DFT results

Formula, System, Functional, Remark, Result
oxygen vacancy near the a-Al2O3/β-Ga2O3(-201) interface, "6.0 Å into the β-Ga2O3 from interface 1, total charge +2, reaction: H in the O vacancy + H on a nearby anion → the vacancy + H2", r²SCAN + transition-state theory with a kT/h prefactor, one path at one site in one model; not checked against measurements, "order of magnitude, log10(k/s⁻¹), of the forward rate with zero-point vibrational energy correction at 125 °C 0.0; order of magnitude, log10(k/s⁻¹), of the forward rate with zero-point vibrational energy correction at 400 °C 5.5; base-10 logarithm of the reverse rate constant (s⁻¹) including zero-point energy at 125 °C 6.1; base-10 logarithm of the reverse rate constant (s⁻¹) including zero-point energy at 400 °C 9.1"
zinc-blende gallium monophosphide, "vacancy–zinc defect pair (V_P–Zn_Ga), charge 0, atom: Ga with 3 P at 2.39 to 2.47 Å and 1 Ga at 3.07 Å, 2.0 Å from the defect", PBEsol ΔSCF on r²SCAN geometries, "such values missed their lab check, which had only other elements; one k-point can split like atoms by about 0.3 eV", Ga 2p core-level binding energy shift from the defect-free crystal -0.17 eV